Simulation summary

HSE run on β-Si3N4 (P63/m), interstitial O, charge +1, spin 1/2, about C1 symmetry, nucleus: N with 3 Si at 1.75 Å, 2.72 Å from the atom with the most spin finished: nitrogen-14 hyperfine interaction tensor eigenvalue closest to zero = 3.14 MHz, ¹⁴N principal hyperfine coupling constant (middle by magnitude) = 3.15 MHz, ¹⁴N HFC tensor principal value of greatest magnitude = 14.2 MHz, core polarisation term of the ¹⁴N isotropic HFCC = -3.49 MHz